| compound | case | functional | remark | shift in adsorption energy vs. the clean surface (positive if weaker) [eV] |
|---|---|---|---|---|
| CH₃(ads) on Ir(111) with an initial EtCp coverage of 1.9 per nm² | 1.61 nm² cell | RPBE//rev-vdW-DF2 | the same calculation in rev-vdW-DF2 missed its lab check on clean surfaces; the clean surface's cell may differ in width | -0.15 |
| NH₂NH adsorbed on (110)-oriented Mo precovered with ethylbenzene at 1.1 × 10¹⁴ molecules/cm² | 1.75 nm² cell, PhEt: ethylbenzene | r2SCAN+rVV10//rev-vdW-DF2 | the same calculation in rev-vdW-DF2 missed its lab check on clean surfaces; the clean surface's cell may differ in width | 0.14 |
| O adatom on Rh(111) precovered with 5.1 O atoms per nm² | 1.57 nm² cell | optB88-vdW//rev-vdW-DF2 | the same calculation in rev-vdW-DF2 missed its lab check on clean surfaces; the clean surface's cell may differ in width | 0.54 |
| Ru(C6H6)(tmm) adsorbed on Ru(0001) precovered with 12.6 O per nm² | 1.59 nm² cell, tmm: trimethylenemethane | optB88-vdW//rev-vdW-DF2 | the same calculation in rev-vdW-DF2 missed its lab check on clean surfaces; includes a transfer of charge that depends on the cell, and is probably overstated; it binds differently on the clean surface | 0.39 |
| SiHCl2 adsorbed on Si-terminated tetragonal MoSi2(112) precovered with 4.0 N(CH3)2 per nm² | 1.24 nm² cell | optB88-vdW//rev-vdW-DF2 | the same calculation in rev-vdW-DF2 missed its lab check on clean surfaces; an adsorbed state may be short-lived | 0.74 |
| atomic Cl adsorbed on Ni/Si-terminated NiSi(111) precovered with 1.9 acac per nm² | 1.54 nm² cell, acac: acetylacetonate | r2SCAN+rVV10//rev-vdW-DF2 | the same calculation in rev-vdW-DF2 missed its lab check on clean surfaces; the clean surface's cell may differ in width | 0.00 |
| Al(CH3CH(CH2)CH3)3 adsorbed on Al/Ni-terminated NiAl(110) precovered with 1.8 (Cp) per nm² | 1.64 nm² cell | optB88-vdW//rev-vdW-DF2 | the same calculation in rev-vdW-DF2 missed its lab check on clean surfaces; an adsorbed state may be short-lived; it binds differently on the clean surface | -0.01 |
| Ti(CH3CH(CH3)O)4 adsorbed on Si-terminated C54-TiSi2(111) precovered with 8.8 Si per nm² | 1.82 nm² cell | rev-vdW-DF2 | this method missed its lab check on clean surfaces; the search may have missed a lower arrangement of the layer; it binds differently on the clean surface | 0.07 |